Simulation summary

[r2SCAN, from the Fermi surface] Co2LiO4 spinel: average Drude plasma frequency = 1.28 eV
[r2SCAN+rVV10, from the Fermi surface] hexagonal yttrium antimonide YSb (space group #194): average Drude plasma frequency = 1.75 eV
[r2SCAN, from the Fermi surface] cubic zirconium hydride ZrH (space group #200): average Drude plasma frequency = 1.76 eV
[r2SCAN, from the Fermi surface] orthorhombic Co3GeSi2 (space group #19): average Drude plasma frequency = 0.89 eV